DFT results

Q: What does r²SCAN give for MnFe6Ga6 in Immm?
A: The formation energy per atom is -0.1 eV per atom.